## MgMoF6 (space group R-3)
r²SCAN results
theoretical band gap: 0.00 eV